Computed values

When an ordered monolayer of the thiol C2H6S (R-SH → RS* + ½ H2, R = ethyl) on clean NiAl(110) surface (4.33 molecules/nm², 1 per cell) is calculated with rev-vdW-DF2 (remark: this kind of calculation missed its lab check; such changes were mostly too negative), the work function shift relative to the uncoated surface is -1.21 eV.

We ran r2SCAN+rVV10 on the Pt(111)/Pca2_1-Hf<sub>0.5</sub>Zr<sub>0.5</sub>O<sub>2</sub>(111)/Pt(111) junction in short circuit (6 cation planes thick, ordered alloy, fcc Pt strained to fit the film, abrupt single-domain model, polarization counted from cubic fluorite, with 1/2 H added for each outermost cation at its top interface, polarized away from the top interface) (remark: not checked against measurements) and found that its normalized out-of-plane polarization P/P<sub>bulk</sub> in the middle of the film is 106 %.

When Al on La's site next to a vacancy of O in hexagonal La2O3 in P-3m1 (charge -1, spin 1/2, on the O site with 4 La at a mean 2.39 Å, about Cs symmetry, nucleus: La with 6 O at 2.38 to 2.84 Å, with the most spin, mean of 2 alike) is calculated with r2SCAN on HSE06 geometries (remark: hardly checked against measurements for such a metal; the orbital term is left out, and may be large; the isotropic part lacks core polarization), the ¹³⁹La Fermi contact hyperfine coupling is 90.8 MHz and the axial component T of the ¹³⁹La A-tensor (A∥ = a<sub>iso</sub> + 2T) is 13.6 MHz.

When the band of the Si-O stretch of OH bonded to Si (one mode per cell) at the reacting site after the step O-H* + RuCp2 → O-Ru(C5H5)* + CpH on Q³ α-cristobalite SiO<sub>2</sub>(101) surface (4.9 SiOH nm⁻²) (in-plane cell area of 1.6 nm²) is calculated with r2SCAN+rVV10 (remark: the product may have lower forms), the average interatomic distance in the bonds that stretch is 1.627 Å and the bond-parallel Cartesian force constant k<sub>∥</sub> between the two bonded atoms is 26.4 eV/Å².

We ran PBEsol on r2SCAN geometries on vacancy-mediated migration of yttrium in elemental tantalum in Im-3m (Ta-site substitutional–vacancy pair, vacancy also on the Ta site) (remark: not checked against measurements; may not be converged with the cell's size) and found that its solute–vacancy binding enthalpy at 0 K (positive when the pair is bound) is 1.11 eV.

We ran ωB97M-V//ωB97X-D3(BJ) on the gas-phase reaction Ru(C2H5)Cp(CO)2 + Si(O)(OSiH3)2 → Ru(OSi(OSiH3)2(CH2CH3))Cp(CO)2 (second reactant: a molecular model of a silanone, which is an Si=O; surface modeled: silica) (remark: not checked against measurements) and found that its ΔH of reaction at 298 K is -217.4 kJ mol⁻¹, its reaction Gibbs energy Δ<sub>r</sub>G at 100 °C and 1 bar is -143.0 kJ mol⁻¹, its reaction Gibbs energy Δ<sub>r</sub>G at 200 °C and 1 bar is -122.4 kJ mol⁻¹, its reaction Gibbs energy Δ<sub>r</sub>G at 300 °C and 1 bar is -101.8 kJ mol⁻¹ and its reaction Gibbs energy Δ<sub>r</sub>G at 400 °C and 1 bar is -81.3 kJ mol⁻¹.

We ran HSE06 on an Al vacancy near the interface of a Si<sub>3</sub>N<sub>4</sub> layer on the polar faces of Al<sub>0.25</sub>Ga<sub>0.75</sub>N (Al<sub>0.25</sub>Ga<sub>0.75</sub>N (000-1) N-face against Si<sub>3</sub>N<sub>4</sub>, interface 2, 3.9 Å into Al<sub>0.25</sub>Ga<sub>0.75</sub>N, site bonded to 4 N) (remark: one site in one model) and found that its total spin magnetic moment (q = 0) is 3 μ_B, its shortest N···N separation across the vacancy, charge state 0 is 3.45 Å and its largest local magnetic moment by Hirshfeld analysis, on N, charge state 0 is 0.74 μ_B.

We ran transition-state theory on RPBE with r2SCAN+rVV10's prefactor on a single Ru adatom on Ag-substituted Cu(111) (Ag in 1/4 of the top layer) (remark: not checked against measurements; the added element's arrangement is assumed; the prefactor is assumed, and may be tenfold off) and found that its exchange rate per path with a surface atom at 25 °C is 0.23 s⁻¹, its exchange rate per path with a surface atom at 100 °C is 99 s⁻¹, its exchange rate per path with a surface atom at 250 °C is 98000 s⁻¹ and its exchange rate per path with a surface atom at 400 °C is 4.5e+06 s⁻¹.

When a shorted capacitor of tetragonal (P4mm) BaTiO3 (001) between Pt(001) electrodes (17 cation planes thick, ending in TiO2, fcc Pt strained to fit the film, abrupt single-domain model, with Nb in place of all the outermost cations at its top interface, polarized toward the top interface, reached by spontaneous reversal from the opposite polarity) is calculated with TASK on r2SCAN+rVV10 geometries (remark: not checked against measurements), the internal electric field along the film normal (positive along the polarization) is 0.9 MV/cm.

We ran HSE06 on Bi on Cd's site in wurtzite CdSe in P63mc (remark: a further charge may be stable) and found that its highest stable charge state is 1 e and its lowest stable net charge is 0.00 e.

When (111) cleavage of cadmium monosulfide in F-43m (cleaved along a stepped path, lateral cell parameters 8.31 Å, 8.31 Å and 60°) is calculated with HSE06 on r2SCAN geometries (remark: not checked against measurements; may depend on the slab's thickness), the relaxed work of separation W<sub>sep</sub> for the lowest-energy structure found with r2SCAN (both surfaces combined) is 1.123 J m⁻².

We ran r2SCAN ΔSCF on r2SCAN+rVV10 geometries on a surface Mo atom (bonded to 2 O and 10 Mo, and to N of the adsorbate; 1.0 Å below the adsorbate-free surface's top heavy atom) beside intact adsorbed Ti(NMe2)4 on 0.5 ML O(3-fold hollow)/Mo(110)-(2×1) (at a coverage of 0.89/nm²) (remark: its lab check passed, but had no case like this; at best metastable, as a reacted form is lower) and found that its Mo 3d5/2 core-level binding energy relative to E<sub>F</sub> (calibrated against one experimental peak) is 228.35 eV, its Mo 3d5/2 relative binding energy (substrate line set to zero) is 0.45 eV, its initial-state contribution to the Mo 3d5/2 core-level shift relative to the substrate peak is 0.52 eV and its relaxation contribution to the Mo 3d5/2 chemical shift with respect to the substrate peak is -0.07 eV.

When Tc<sub>In</sub> in bixbyite diindium trioxide in Ia-3 (charge +2, spin 1, on the In site with 6 O at a mean 2.19 Å, about C2 symmetry, nucleus: In with 6 O at 2.12 to 2.36 Å, 3.87 Å from the atom with the most spin, mean of 2 alike) is calculated with DD-PBE0 on HSE06 geometries, the quadrupolar coupling constant C<sub>Q</sub> of ¹¹⁵In is 234 MHz and the Voronoi atomic spin population ρ is 0.002 electrons.

We ran RPBE-D3//r2SCAN+rVV10 on O2 adsorbed on bare Ge(111), with adatoms and rest atoms (2×2) (coverage 0.60 per nm², intact) (remark: the same calculation in r2SCAN+rVV10 missed its lab check; at best metastable, as a reacted form is lower in r2SCAN+rVV10; a bond of the surface opens) and found that its adsorption energy (negative if bound) is -0.49 eV.

We ran ωB97M-V/SMD//B3LYP-D4 on the Ge-Ge bond oxidation of GeH(GeH<sub>3</sub>)<sub>2</sub>-GeH<sub>3</sub> (germanium cluster model) by H<sub>2</sub>O<sub>2</sub> with HF in aqueous solution (one-step oxidation mechanism, with 3 additional explicit waters, etchant as a preformed complex at 1 M) (remark: this method missed its lab check; probably too high, as this functional overestimates saddles with a long O-O bond) and found that its TS free energy vs. isolated reactants (2 new Ge-O bonds, Ge-Ge and O-O cleaved, H transfer) at 25 °C is 160.5 kJ mol⁻¹.

We ran harmonic transition-state theory on r2SCAN+rVV10//rev-vdW-DF2 on the reaction MoF<sub>6</sub>* → MoF<sub>5</sub>* + F* on Si-terminated Mo<sub>3</sub>Si(110) precovered with 5.9 CH<sub>3</sub> per nm² (in-plane cell area 1.35 nm²) (remark: the same calculation in rev-vdW-DF2 missed its lab check on clean surfaces' barriers; the layer rearranges into a higher form than its reference, and a lower one may exist; any barrier to entering the layer is left out; DFT didn't follow the whole path; may be too fast, as any rise to the separated fragments isn't counted) and found that its log10(reaction probability per collision from the gas) at 300 °C, site blocking by the layer ignored is 0.0.